DFT results

With DD-RSH-CAM, we obtain for interstitial W in gamma-InSe (space group R3m) a distance between W and its nearest neighbor Se in the +3 charge state of 2.67 Å, a distance between W and its nearest neighbor Se in the +2 charge state of 2.65 Å, a distance between W and its nearest neighbor Se in the 0 charge state of 2.57 Å and a distance between W and its nearest neighbor In in the -1 charge state of 2.74 Å.

Calculations on CNH* dissociation into NH* and C* on the Al-terminated γ-TiAl(110) surface with r2SCAN+rVV10//rev-vdW-DF2 (remark: not checked against measurements; the slab's lower magnetic state isn't used) yield an energy change of the surface reaction, each species adsorbed on its own of -1.13 eV.

Calculations on an isolated pair of neutral Na and Ni atoms (lowest electronic state found, head-on collision, by centre-of-mass energy) with scalar-relativistic LDA (remark: not checked against measurements) yield a distance of closest approach r_0 at E = 1000 eV of 0.4203 Å and a distance of closest approach r_0 at E = 3000 eV of 0.2772 Å.

With r2SCAN ΔSCF on r2SCAN+rVV10 geometries, we obtain for a surface Ru atom (bonded to 6 Al and 4 Ru, and to Cl of the adsorbate; level with the adsorbate-free surface's top heavy atom; one of 2 alike) beside reacted InCl3 (split into ClIn (on Ru) and 2 × Cl (on Al and Ru)) on clean RuAl(110) (adsorbed at an areal density of 1.00/nm²) (remark: its lab check passed, but had no case like this; other products may be lower) a ruthenium 3d5/2 core-electron binding energy shift (ΔCEBE) from the same level in the substrate of 0.00 eV, an initial-state contribution to the substrate-referenced ruthenium 3d5/2 binding-energy shift of 0.10 eV and a Ru 3d5/2 XPS shift due to final-state effects, measured from the substrate's own peak of -0.10 eV.